First-principles data

Q: What does harmonic transition-state theory on r2SCAN+rVV10//rev-vdW-DF2 give for HCOOH* → COOH* + H* on Rh(211) precovered with 9.4 CO/nm² (1.07 nm² cell) (remark: the same calculation in rev-vdW-DF2 missed its lab check on clean surfaces' barriers; the barrier may be too high, as the path starts above the reactants' lowest state; any barrier to entering the layer is left out; the slab's lower magnetic state isn't used)?
A: The log10 of the reactive sticking coefficient at 300 °C, neglecting site blocking by the layer is -3.3.

Task: estimate the harmonic transition-state theory on RPBE//rev-vdW-DF2 result for the reaction AlH3(N(CH3)3)* → AlH3* + N(CH3)3* on Al-terminated γ-TiAl(110) precovered with 3.7 CH3CH(CH3)O per nm² (1.37 nm² cell) (remark: the layer rearranges into a higher form than its reference, and a lower one may exist; the search may have missed a lower arrangement of the layer; the barrier may be far too high, as the top wasn't joined to the reactant; no saddle, as the path falls straight to the products; may be too fast, as any rise to the separated fragments isn't counted).
Answer: log10 of the reactive sticking coefficient at 300 °C, neglecting site blocking by the layer -20.5